Computed values

At the r2SCAN on r2SCAN+rVV10 geometries level, a surface O atom (bonded to Si, and to In of the adsorbate; 0.5 Å below the adsorbate-free surface's top heavy atom) beside the adsorbed product of the step In-O-H* + Hf(NMe2)4 → In-O-Hf(NMe2)3* + HNMe2 (earlier: InMe3 binds at O-H and loses Me as CH4, then H2O replaces the grafted group's Me with OH, releasing CH4 (twice)) on α-cristobalite SiO₂(101) slab with single (Q3) silanols at a coverage of 4.9 nm⁻² (at a coverage of 0.61/nm²) (remark: the product may have lower forms) shows a Bader charge on O in the ground state of -1.48 e and a net Bader charge of the core-ionized oxygen atom, core-hole charge included of -0.84 e.
At the r2SCAN on r2SCAN+rVV10 geometries level, a surface O atom (bonded to H, Zn and Ga; donating an H bond to Br; 0.5 Å below the adsorbate-free surface's top heavy atom) beside reacted HBr (split into Br (on Ga) and H (on O)) on a-InGaZnO₄ (6.9 OH/nm²) (at a coverage of 0.86/nm²) (remark: one small patch, and a learned potential made the glass; the surface is metastable, as it has a lower form; other products may be lower) shows a Bader charge on O in the ground state of -1.28 e and a net Bader charge of the core-ionized oxygen atom, core-hole charge included of -0.80 e.
At the r²SCAN level, C at the Al position next to Mg at the Al position in alpha-Al₂O₃ in R-3c, rhombohedral (net charge 0 e) shows a Bader charge on a single O atom at 0.9 Å from the defect centre of -1.36 e, a Bader charge on a single O atom at 1.9 Å from the defect centre of -1.38 e, a Bader charge on a single O atom at 2.0 Å from the defect centre of -1.66 e, a Bader charge on a single O atom at 2.2 Å from the defect centre of -1.66 e, a partial charge q from Bader analysis of one O atom 2.7 Å away from the defect center, the lower in signed value of 2 types there of -1.66 e and a q_Bader(O) for one atom 2.7 Å from the defect center (higher of 2 distinct values at this distance) of -1.40 e.
According to r²SCAN, Br at the O position in m-HfO₂ (charge +1, on the O site with 3 Hf at 2.04 to 2.14 Å, atom: O with 4 Hf at 2.02 to 2.27 Å, 4.4 Å from the defect) has a ground-state Bader charge of O of -1.32 e and a change in O Bader charge relative to the perfect crystal of 0.03 e.
At the r2SCAN on r2SCAN+rVV10 geometries level, an O atom (bonded to O, and to Ir of the surface; one of 2 alike) of intact adsorbed O3 on bare Ir(111) (coverage 0.98 per nm²) (remark: at best metastable, as a reacted form is lower) shows a Bader charge on O in the ground state of -0.38 e, a net Bader charge of the core-ionized oxygen atom, core-hole charge included of -0.30 e and a gain in QTAIM electron population of the adsorbate due to the core hole (exaggerates the charge transfer) of 0.79.
According to r2SCAN on r2SCAN+rVV10 geometries, an O atom (in CH3O3S; bonded to S, and to In of the surface; one of 3 alike) of the adsorbed product of the step OH* + MeSO3H → O3SMe* + H2O on hydroxylated (111)-oriented slab of bixbyite In₂O₃ with 3.4 bridged OH groups per nm² (at a coverage of 0.56/nm²) (remark: the product may have lower forms) has a Bader charge on O in the ground state of -1.36 e, a net Bader charge of the core-ionized oxygen atom, core-hole charge included of -0.78 e, a gain in QTAIM electron population of the adsorbate due to the core hole (exaggerates the charge transfer) of 0.17 and a full span of initial-state O 1s XPS shifts within the set of like atoms (highest − lowest) of 0.10 eV.
At the r2SCAN on r2SCAN+rVV10 geometries level, an O atom (in C2H5O2; bonded to C, and to Si of the surface) of reacted acetic acid (turned into C2H5O2 (with H from the slab, on Si)) on H–Si(111) (one Si–H bond per top-layer atom) (at a coverage of 0.87/nm²) (remark: other products may be lower) shows a Bader charge on O in the ground state of -1.40 e, a net Bader charge of the core-ionized oxygen atom, core-hole charge included of -0.82 e and a gain in QTAIM electron population of the adsorbate due to the core hole (exaggerates the charge transfer) of 0.21.
At the r²SCAN level, Al at the Zr position next to a missing O atom in monoclinic ZrO₂ in P2₁/c, monoclinic (net charge -1, at the O lattice position having 4 Zr atoms 2.15 to 2.27 Å away) (remark: the vacancy's electrons may be shared out unevenly) shows a Bader charge on a single O atom at 1.9 Å from the defect centre of -1.47 e, a Bader charge on a single O atom at 2.0 Å from the defect centre of -1.47 e, a mean QTAIM charge q(O) of 2 atoms 2.2 Å from the centre of the defect of -1.40 e, a partial charge q from Bader analysis of one Zr atom 2.7 Å away from the defect center, the lower in signed value of 2 types there of 2.12 e, a q_Bader(Zr) for one atom 2.7 Å from the defect center (higher of 2 distinct values at this distance) of 2.37 e and a partial charge q from Bader analysis of one O atom 3.0 Å away from the defect center, the lower in signed value of 2 types there of -1.43 e.